Calculated properties

At the r²SCAN with HSE06 band edges level, Hf(Mg) in MgZnO2 in Pmc21, orthorhombic (ordered alloy, elemental reference states for all atomic chemical potentials) (remark: not checked against measurements) shows an E_form (E_F at midgap) of -2.77 eV and a defect charge state q (E_F at midgap) of 2 e.
At the rev-vdW-DF2 with HSE06 band edges level, Er(Ga) in GaAl3P4 in P-43m, cubic (ordered alloy, elemental reference states for all atomic chemical potentials) (remark: the guest's 4f shell is frozen; not checked against measurements) shows an E_form (E_F at midgap) of -0.21 eV and a defect charge state q (E_F at midgap) of 0.00 e.
According to rev-vdW-DF2 with HSE06 band edges, Pd(Al) in GaAl7N8 in Cm, monoclinic (alloy with ordered site occupancy, 2a crystallographic site with 4 adjacent nitrogen atoms, 1.90 Å away on average, μ_i set to the energy per atom of each pure element) (remark: not checked against measurements) has an E_form (E_F at midgap) of 7.32 eV and a defect charge state q (E_F at midgap) of -1 e.
According to rev-vdW-DF2 with HSE06 band edges, Au on Al's site in Al8SbAs7 in F-43m (an ordered alloy, on the 16e site with 3 As + 1 Sb neighbours at a mean 2.49 Å, with the pure elements as reservoirs) (remark: not checked against measurements) has an E_form (E_F at midgap) of 2.30 eV and a defect charge state q (E_F at midgap) of -1 e.
At the hybrid DFT (HSE06) level, Y on Zn's site in MgZn7Se8 in F-43m (an ordered alloy, on the 4b site with 4 Se neighbours at a mean 2.47 Å, with the pure elements as reservoirs) (remark: a hybrid suits this metal reservoir poorly; not checked against measurements) shows an E_form (E_F at midgap) of -1.91 eV, a defect charge state q (E_F at midgap) of 1 e and a formation energy at the VBM for charge state +1 of -3.15 eV.
According to rev-vdW-DF2 with HSE06 band edges, Ce(Zn) in Zn4SeS3 in P-43m, cubic (ordered alloy, elemental reference states for all atomic chemical potentials) (remark: not checked against measurements) has an E_form (E_F at midgap) of -0.81 eV and a defect charge state q (E_F at midgap) of 1 e.
According to rev-vdW-DF2 with HSE06 band edges, Al(Sb) in stibnite antimony sulfide (Wyckoff position 4c, 5-fold coordinated by S, mean distance 2.70 Å, elemental reservoirs) (remark: a lower state may be missing; not checked against measurements) has an E_form (E_F at midgap) of -1.53 eV and a defect charge state q (E_F at midgap) of 0.00 e.
According to hybrid DFT (HSE06), Si on Sr's site in Aurivillius-phase SrBi2Ta2O9 in Cmc21 (with the pure elements as reservoirs) (remark: not checked against measurements) has an E_form (E_F at midgap) of 1.84 eV, a defect charge state q (E_F at midgap) of 2 e, a formation energy at the VBM for charge state +2 of -1.91 eV and a formation energy at the VBM for charge state 0 of 5.11 eV.
At the hybrid DFT (HSE06) level, Nb(Ga) in luzonite-type Ga3AlAs4 (ordered alloy, elemental reference states for all atomic chemical potentials) (remark: a hybrid suits this metal reservoir poorly; not checked against measurements) shows an E_form (E_F at midgap) of 1.74 eV, a defect charge state q (E_F at midgap) of 0.00 e, a formation energy at the VBM for charge state +1 of 1.33 eV and a formation energy at the VBM for charge state 0 of 1.74 eV.
According to r²SCAN with HSE06 band edges, Sb(Mg) in magnesium aluminum oxide spinel (chemical potentials referenced to the elemental phases) (remark: not checked against measurements) has an E_form (E_F at midgap) of 6.80 eV and a defect charge state q (E_F at midgap) of 1 e.
According to rev-vdW-DF2 with HSE06 band edges, Pd(Sb) in BiSbTe3 in P2/m, monoclinic (ordered alloy, elemental reference states for all atomic chemical potentials) (remark: an unsure finite-size correction; not checked against measurements) has an E_form (E_F at midgap) of 0.42 eV and a defect charge state q (E_F at midgap) of -1 e.
At the hybrid DFT (HSE06) level, Er(Sr) in cubic STO (chemical potentials referenced to the elemental phases) (remark: the guest's 4f shell is frozen; not checked against measurements) shows an E_form (E_F at midgap) of -1.88 eV, a defect charge state q (E_F at midgap) of 1 e and a formation energy at the VBM for charge state +1 of -3.55 eV.
According to hybrid DFT (HSE06), Bi(S) in Ge4Se3S in P-1, triclinic (ordered alloy, elemental reference states for all atomic chemical potentials) (remark: not checked against measurements) has an E_form (E_F at midgap) of 1.78 eV, a defect charge state q (E_F at midgap) of -1 e, a formation energy at the VBM for charge state +1 of 1.84 eV, a formation energy at the VBM for charge state 0 of 2.04 eV and a formation energy at the VBM for charge state -1 of 2.52 eV.
At the rev-vdW-DF2 with HSE06 band edges level, Pd(Zr) in HZO in P-1, triclinic (ordered alloy, elemental reference states for all atomic chemical potentials) (remark: not checked against measurements) shows an E_form (E_F at midgap) of 10.18 eV and a defect charge state q (E_F at midgap) of -2 e.
According to rev-vdW-DF2 with HSE06 band edges, C(Ga) in Ga7AlAs8 in F-43m, cubic (alloy with ordered site occupancy, 4a crystallographic site with 4 adjacent arsenic atoms, 2.46 Å away on average, μ_i set to the energy per atom of each pure element) (remark: not checked against measurements) has an E_form (E_F at midgap) of 4.22 eV and a defect charge state q (E_F at midgap) of 1 e.
According to r²SCAN+rVV10 with HSE06 band edges, N(Te) in Mg3CdTe4 in P-43m, cubic (ordered alloy, elemental reference states for all atomic chemical potentials) (remark: not checked against measurements) has an E_form (E_F at midgap) of 1.96 eV and a defect charge state q (E_F at midgap) of -1 e.
At the rev-vdW-DF2 with HSE06 band edges level, Be(Hf) in hafnon (hafnium orthosilicate) (chemical potentials referenced to the elemental phases) (remark: not checked against measurements) shows an E_form (E_F at midgap) of 6.28 eV and a defect charge state q (E_F at midgap) of -2 e.
At the rev-vdW-DF2 with HSE06 band edges level, C(i) in Bi3SbTe6 in R-3m, rhombohedral (ordered alloy, elemental reference states for all atomic chemical potentials) (remark: a lower state may be missing; not checked against measurements) shows an E_form (E_F at midgap) of 3.99 eV and a defect charge state q (E_F at midgap) of -2 e.
At the rev-vdW-DF2 with HSE06 band edges level, Ir(Sc) in bixbyite scandia (8a site, 6-fold coordinated by O, average neighbour distance 2.12 Å, with elemental reservoirs) (remark: not checked against measurements) shows an E_form (E_F at midgap) of 8.31 eV and a defect charge state q (E_F at midgap) of 0.00 e.
At the r²SCAN with HSE06 band edges level, Bi(P) in InAlP2 in P-4m2, tetragonal (chemical potentials referenced to the elemental phases) (remark: not checked against measurements) shows an E_form (E_F at midgap) of 1.77 eV and a defect charge state q (E_F at midgap) of 0.00 e.
At the rev-vdW-DF2 with HSE06 band edges level, S(O) in zirconium orthosilicate in I41/amd, tetragonal (chemical potentials referenced to the elemental phases) (remark: not checked against measurements) shows an E_form (E_F at midgap) of 5.48 eV and a defect charge state q (E_F at midgap) of 0.00 e.
According to hybrid DFT (HSE06), Sc(Bi) in alpha-bismuth(III) telluride (chemical potentials referenced to the elemental phases) (remark: a hybrid suits this metal reservoir poorly; not checked against measurements) has an E_form (E_F at midgap) of -2.92 eV, a defect charge state q (E_F at midgap) of 0.00 e and a formation energy at the VBM for charge state 0 of -2.92 eV.
According to rev-vdW-DF2 with HSE06 band edges, Ag(i) in cristobalite-like germanium diselenide in I-42d, tetragonal (chemical potentials referenced to the elemental phases) (remark: a lower state may be missing; not checked against measurements) has an E_form (E_F at midgap) of 0.16 eV and a defect charge state q (E_F at midgap) of 1 e.
At the r²SCAN with HSE06 band edges + a polaron self-interaction correction level, interstitial Ta in Si2CN4 in Aea2 (with the pure elements as reservoirs) (remark: a lower state may be missing; not checked against measurements) shows an E_form (E_F at midgap) of 2.14 eV and a defect charge state q (E_F at midgap) of 0.00 e.
At the rev-vdW-DF2 with HSE06 band edges level, P(Pb) in B1 lead(II) selenide (chemical potentials referenced to the elemental phases) (remark: not checked against measurements) shows an E_form (E_F at midgap) of 2.02 eV and a defect charge state q (E_F at midgap) of 1 e.
At the r²SCAN+rVV10 with HSE06 band edges level, Cu on Mg's site in MgZnSe2 in P-4m2 (an ordered alloy, with the pure elements as reservoirs) (remark: not checked against measurements) shows an E_form (E_F at midgap) of 2.95 eV and a defect charge state q (E_F at midgap) of -1 e.
At the r²SCAN+rVV10 with HSE06 band edges level, Ni(i) in Ge4SeS3 in P-1, triclinic (ordered alloy, elemental reference states for all atomic chemical potentials) (remark: a lower state may be missing; not checked against measurements) shows an E_form (E_F at midgap) of 0.65 eV and a defect charge state q (E_F at midgap) of 0.00 e.
According to r²SCAN with HSE06 band edges, K on Pb's site in tetragonal PbTiO3 in P4mm (with the pure elements as reservoirs) (remark: not checked against measurements) has an E_form (E_F at midgap) of -1.40 eV and a defect charge state q (E_F at midgap) of -1 e.
According to r²SCAN with HSE06 band edges, Fe(i) in argutite (germania) (under the most favourable growth conditions for the dopant, Δμ_Fe = -0.22 eV relative to the elemental phase) (remark: a lower state may be missing; not checked against measurements) has an E_form (E_F at midgap) of 2.51 eV.
At the r²SCAN with HSE06 band edges level, Pd on Ti's site in Pb2ZrTiO6 in R3m (with the pure elements as reservoirs) (remark: not checked against measurements) shows an E_form (E_F at midgap) of 9.00 eV and a defect charge state q (E_F at midgap) of 0.00 e.
According to rev-vdW-DF2 with HSE06 band edges, Si(Pb) in orthorhombic PZO (4g Wyckoff position, first shell of 4 oxygen atoms at an average distance of 2.50 Å, atoms exchanged with pure elemental reservoirs) (remark: a lower state may be missing; not checked against measurements) has an E_form (E_F at midgap) of -1.87 eV and a defect charge state q (E_F at midgap) of 2 e.
At the hybrid DFT (HSE06) level, Ba(Al) in GaAlSb2 in P-4m2, tetragonal (ordered alloy, elemental reference states for all atomic chemical potentials) (remark: not checked against measurements) shows an E_form (E_F at midgap) of 1.16 eV, a defect charge state q (E_F at midgap) of -1 e, a formation energy at the VBM for charge state +1 of 0.98 eV, a formation energy at the VBM for charge state 0 of 1.33 eV and a formation energy at the VBM for charge state -1 of 1.71 eV.